compound; symmetry; system; method; remark; result
BaW2TeO9; P21; W on the Te site, in the growth that favours it most; r2SCAN with HSE06 band edges; -; "formation energy with Fermi level at valence band top (charge +2) -2.95 eV; formation energy with Fermi level at valence band top (charge +1) 0.46 eV; formation energy with Fermi level at valence band top (charge 0) 4.15 eV; formation energy with Fermi level at valence band top (charge -1) 8.11 eV; formation energy with Fermi level at valence band top (charge -2) 12.17 eV"
rock-salt CaS; Fm-3m; Mn on Ca's site, in the growth that favours it most; r2SCAN with HSE06 band edges; -; "formation energy with Fermi level at valence band top (charge +2) -0.23 eV; formation energy with Fermi level at valence band top (charge +1) -0.09 eV; formation energy with Fermi level at valence band top (charge 0) 0.50 eV"
Ba2ZnF6; I4/mmm; F-site S, site 4c at 0 0.5 0, in the growth that favours it most; r2SCAN with HSE06 band edges; further charges may be stable; formation energy with Fermi level at valence band top (charge +2) -0.85 eV
ordered GeTe0.875Se0.125; R3m; Te on the Se site, in the growth that favours it most; r2SCAN+rVV10 with HSE06 band edges; Its formation energy is below zero at every Fermi level, so either the crystal takes up this defect in bulk, or a competing phase that would limit it isn't listed; formation energy with Fermi level at valence band top (charge 0) -0.11 eV
ZnO; P63mc; interstitial H, in the growth that favours it most; r2SCAN with HSE06 band edges; -; formation energy with Fermi level at valence band top (charge +1) -0.76 eV
wurtz-kesterite Ag2ZnSiS4; -; Ag-site Sr, site 2a at 0 0.15 0, in the growth that favours it most; r2SCAN with HSE06 band edges; further charges may be stable; formation energy with Fermi level at valence band top (charge -1) 6.02 eV
BaCa(CO3)2; P321; F on O's site, site 6g at 0.18 0.65 0.18, in the growth that favours it most; r2SCAN with HSE06 band edges; -; formation energy with Fermi level at valence band top (charge +1) -0.93 eV
Hf3O3N2; Cmcm; Hf-site Nb, site 8f at 0 0.14 0.56, in the growth that favours it most; r2SCAN with HSE06 band edges; further charges may be stable; "formation energy with Fermi level at valence band top (charge +1) -1.55 eV; formation energy with Fermi level at valence band top (charge 0) 1.65 eV; formation energy with Fermi level at valence band top (charge -1) 5.21 eV; formation energy with Fermi level at valence band top (charge -2) 9.38 eV; formation energy with Fermi level at valence band top (charge -3) 13.51 eV"
Y5ScN6; C2/m; N-site O, site 8j at 0.24 0.34 0.75, in the growth that favours it most; r2SCAN with HSE06 band edges; "further charges may be stable; Its formation energy is below zero at every Fermi level, so either the crystal takes up this defect in bulk, or a competing phase that would limit it isn't listed"; formation energy with Fermi level at valence band top (charge 0) -0.66 eV
Tm3B5O12; Pmna; Tm interstitial, in the growth that favours it most; r2SCAN with HSE06 band edges; -; formation energy with Fermi level at valence band top (charge +2) -1.35 eV
Hg2GeO4; Fddd; Sb on Ge's site, in equilibrium with the phases into which the crystal would decompose; r2SCAN+rVV10 with HSE06 band edges; -; "formation energy with Fermi level at valence band top (charge +1) -0.41 eV; formation energy with Fermi level at valence band top (charge 0) 1.83 eV"
Rb3Ac2BiS6; C2/m; Ac-site Mg, in the growth that favours it most; r2SCAN+rVV10 with HSE06 band edges; -; formation energy with Fermi level at valence band top (charge +3) -1.01 eV
InNbO4; C2/m; Nb-site Ti, in the growth that favours it most; r2SCAN with HSE06 band edges; further charges may be stable; "formation energy with Fermi level at valence band top (charge 0) 2.11 eV; formation energy with Fermi level at valence band top (charge -1) 3.27 eV"
wurtsalt ZnZrN2; P3m1; N interstitial, in equilibrium with the phases into which the crystal would decompose; r2SCAN with HSE06 band edges; -; "formation energy with Fermi level at valence band top (charge +3) 0.89 eV; formation energy with Fermi level at valence band top (charge +2) 1.70 eV"
ZnBe3Te4; P-43m; Be interstitial, in the growth that favours it most; r2SCAN with HSE06 band edges; further charges may be stable; "formation energy with Fermi level at valence band top (charge +1) 1.64 eV; formation energy with Fermi level at valence band top (charge 0) 3.03 eV"
Bi12SnO20; I23; Sn-site Mn, in the growth that favours it most; r2SCAN with HSE06 band edges; -; formation energy with Fermi level at valence band top (charge 0) 0.12 eV